Computed values

Crystal, Space group, Theory, Energy of formation [eV per atom]
CsCu2VSe4, P21, r2SCAN meta-GGA, -0.82
W4CoB, I422, r2SCAN meta-GGA, -0.03
Ag2CoF5, C2/c, DFT (PBEsol), -1.35
ScMgB, P63/mmc, r2SCAN meta-GGA, -0.45